DFT results

## shorted metal-ferroelectric-metal structure of Pca2_1 Hf0.5Zr0.5O2(001) with W(110) as top and bottom electrodes, 8 cation planes thick, ordered alloy, bcc W strained to fit the film, single domain, polarization counted from cubic fluorite, with Si in place of all the outermost cations at its top interface, polarized away from the top interface, planes counted from the interface that the polarization points away from
r2SCAN+rVV10 results
remark: not checked against measurements; an interface reacted
LDOS at EF (cation plane 7): 0.0084 per eV per cation
LDOS at EF (cation plane 8): 0.21 per eV per cation

## short-circuited Pt(001)/PbTiO3(001)/Pt(001) capacitor with a tetragonal P4mm film, 17 cation planes thick, ending in PbO, fcc Pt strained to fit the film, abrupt single-domain model, with La in place of all the outermost cations at its top interface, polarized toward the top interface, planes counted from the interface that the polarization points away from
r2SCAN+rVV10 results
remark: not checked against measurements
LDOS at EF (cation plane 7): 1.1e-05 per eV per cation
LDOS at EF (cation plane 8): 2e-05 per eV per cation
LDOS at EF (cation plane 9): 1.6e-05 per eV per cation
LDOS at EF (cation plane 10): 4.6e-05 per eV per cation
LDOS at EF (cation plane 11): 0.00014 per eV per cation
LDOS at EF (cation plane 12): 0.0062 per eV per cation